Mg-site Au (Au_Mg) (site 3 of 3) in Mg₅ZnO₆ [C2/m] (with 20% gold) was studied in DFT (PBEsol), where its calculated largest eigenvalue gap in the neighborhood of the Fermi level equals 0.510 eV and its calculated occupied-unoccupied gap equals 0.000 eV.
Bi-site Mg (Mg_Bi) in CuBi [P6₃/mmc] (substitution level 1/16) was studied in DFT (PBE) (remark: doubtful: it includes the strain energy of another functional's geometry), where its ΔE_sub equals -0.42 eV.
Re₄S₃Se₂Te₃ [Cm] was studied in SevenNet-l3i5 (machine-learned potential) (remark: doubtful: it includes the strain energy of another functional's geometry), where its formation enthalpy equals -0.15 eV atom⁻¹.
TiGeSi₂N₄O₂ [P1] was studied in PBE+U, where its calculated bandgap equals 2.84 eV.
Cd₄SeS₂Te [Pmm2] was studied in DFT (PBEsol) (remark: doubtful), where its hole effective mass (harmonic mean over directions) equals 0.177 m0.
Neutral Ti on the Si site (Ti_Si) (site 2 of 2) in TiSiC₂ [P3m1] (-1.5% biaxial strain in the (0001) plane of the ordered structure, 32-atom supercell, referenced to the pure elements) was studied in DFT (LDA) (remark: doubtful: it includes the strain energy of another functional's geometry), where its formation energy E_f equals 0.57 eV.
In₂Al₃Ga₃As₈ [C2] was studied in DFT (r2SCAN), where its hole effective mass (harmonic mean over directions) equals 0.170 m0 and its enthalpy of mixing ΔH_mix from the Amm2 end members InGa₃As₄ and InAl₃As₄ equals 2.358 meV/atom.
Within PET-MAD-S 1.6 (machine-learned potential), Hf₄S₅Se₂Te [Cm] is found to have an average volume per atom of 24.7 Å3/atom.
Within r²SCAN+rVV10, HfZrSn4S8Se4 [Cm] (remark: doubtful: it includes the strain energy of another functional's geometry) is found to have a formation enthalpy of -0.94 eV atom⁻¹.
the Ti₂N₂O (110) surface [Cmc2₁] (5.2 Å thick film) was studied in DFT (PBE), where its average nearest-neighbor distance equals 1.813 Å, its z_max − z_min of the slab's atomic positions equals 3.269 Å and its shortest interatomic distance d_min equals 1.767 Å.
K8SeS3 [Pm-3m] was studied in PBEsol+D3 (remark: doubtful: it includes the strain energy of another functional's geometry), where its enthalpy of mixing ΔH_mix from the Fm-3m end members K₂Se and K₂S equals 2.409 meV/atom.
Within DFT (PBEsol), Al-site Cd (Cd_Al) in In₂AlAs₂Sb [P3m1] (substitution level 1/4) is found to have a lattice constant a of 4.322 Å, a unit-cell edge length c of 10.70 Å, an avg. dopant–NN distance (4 neighbors) of 2.722 Å and a ΔV/V (per-atom volumes) of 0.978 %.
MgZn₅O₆ [P-4m2] was studied in HSE06@PBE, where its calculated bandgap equals 2.90 eV.
the Mg₄ZnS₅ (100) surface [C2/m] (15.9 Å thick film) was studied in HSE06@PBE, where its EA equals 3.43 eV.
Within DFT (PBEsol), a neutral missing Ge atom (v_Ge) (site 2 of 3) in Ge₃Si₅ [P3m1] (32-atom simulation cell) is found to have an average nearest-neighbor outward relaxation at the defect site of -0.249 Å and a maximum host-atom displacement of 0.507 Å.
AlGa₃P₄ [P-43m] was studied in DFT (PBE), where its highest Γ-point phonon frequency of the simulation cell equals 417.4 cm⁻¹ and its enthalpy of mixing ΔH_mix from the F-43m end members GaP and AlP equals 2.361 meV/atom.
Within DFT (PBEsol), Si-site Bi (Bi_Si) in zinc-blende SiGe (with 3.7% bismuth) is found to have a lattice constant a of 5.580 Å, an avg. dopant–NN distance (4 neighbors) of 2.673 Å and a ΔV/V (per-atom volumes) of 1.243 %.
TaNbS₈ [P422] was studied in DFT (r2SCAN) (remark: doubtful), where its D(E) averaged from about 0.4 eV below to about 0.4 eV above E_F equals 0.226 states/eV per atom.
Within DFT (PBE), Sc₅InN₆ [C2/m] is found to have an average volume per atom of 11.7 Å3/atom.
A (001) film of Ti (about 12 Å thick, with Fe for the outermost Ti) was studied in DFT (LDA), where its calculated bandgap equals 0.00 eV.
Within DFT (PBEsol), Ag (elemental silver) is found to have a D(E) averaged from about 0.4 eV below to about 0.4 eV above E_F of 0.287 states/eV per atom.
the orthorhombic magnesium silicon nitride (100) surface [Pna2₁] (7.9 Å thick film) was studied in PBEsol+D3, where its ionisation energy equals 4.69 eV.
YScAl₃N₅ [Imm2] was studied in DFT (PBEsol), where its mean separation ⟨d⟩ between aluminum and its 6 closest neighbors equals 2.147 Å.
The (100) surface of FeB-type TiSi [Pnma] (6.5 Å film) was studied in vdW-DF-C09, where its D(E) averaged from about 0.2 eV below to about 0.2 eV above E_F equals 0.578 states/eV per atom.
Neutral As on the In site (As_In) (site 1 of 3) in In₆P₃As₂Sb [P-4m2] (24-atom host supercell, chemical potentials taken from the elemental phases) was studied in DFT (PBEsol) (remark: doubtful), where its formation energy E_f equals 1.74 eV.
Zn-site Au (Au_Zn) in Cd₃ZnS₂Te₂ [Cmm2] (substitution level 1/4) was studied in DFT (r2SCAN), where its lattice constant a equals 8.598 Å, its b lattice parameter equals 8.665 Å, its unit-cell edge length c equals 6.116 Å, its avg. dopant–NN distance (4 neighbors) equals 2.631 Å and its ΔV/V (per-atom volumes) equals 0.421 %.
Within DFT (PBEsol), Sn-site Bi (Bi_Sn) (site 3 of 3) in SnSiGe₂ [P3m1] (substitution level 1/9) is found to have a ΔE_sub of 0.96 eV.
The (100) surface of Nb2AsP [Imm2] (10.0 Å film) was studied in optB88-vdW, where its D(E) averaged from about 0.2 eV below to about 0.2 eV above E_F equals 0.584 states/eV per atom.
I-site Se (Se_I) in Cs₃RbBr₂I₂ [R-3m] (substitution level 1/8) was studied in MACE-MPA-0+D3(BJ) (machine-learned potential), where its ΔE_sub equals 2.12 eV.
Within rev-vdW-DF2, SnGeSe₂ [P2₁/m] is found to have a lattice constant a of 4.422 Å, a b lattice parameter of 4.050 Å, a unit-cell edge length c of 11.42 Å, a volumetric mass density of 5.669 g/cm3, an average nearest-neighbor distance of 2.652 Å and an angle between the a and c axes of the conventional cell of 90.73 degrees.
Within WC, the SnGeO₄ (010) surface [Cmmm] (9.8 Å thick film) is found to have an ionisation energy of 7.10 eV.
Within PET-OMat-S+D3(BJ) (machine-learned potential), a neutral missing Sb atom (v_Sb) (site 4 of 6) in Sb₆SeTe₈ [P1] (30-atom host supercell, chemical potentials taken from the elemental phases) is found to have a formation energy E_f of 1.30 eV.